First-principles data

compound & case & functional & remark & C_Q (e²qQ/h) of ¹⁷O [MHz] \\
\hline
low-density non-crystalline InGaZnO₄ (mass density 5.53 g/cm³) & O atom (bonded to 1 In, 1 Ga and 1 Zn; 2.90 Å from the defect) at an O vacancy holding two H (charge +2; as one H on metal and a hydroxyl; the missing O was bonded to 2 In, 1 Ga and 1 Zn; nearest metals Ga at 1.7 Å, Zn at 2.0 Å, In at 2.6 Å, In at 2.9 Å and Ga at 3.1 Å) & HSE06 on r2SCAN geometries & such values missed their lab check; a learned potential made the glass & 5.93 \\